Calculated properties

According to DFT (r2SCAN), ZnO in P6₃mc (wurtzite structure, in compression along [10-10], other stresses relaxed) has a strain energy (at 0.8% compressive strain) of 0.3 meV/atom, a strain energy (at 2% compressive strain) of 1.7 meV/atom, a strain energy (at 4% compressive strain) of 6.8 meV/atom, a strain energy (at 6% compressive strain) of 15.0 meV/atom, a strain energy (at 8% compressive strain) of 26.2 meV/atom and a strain energy (at 10% compressive strain) of 40.1 meV/atom.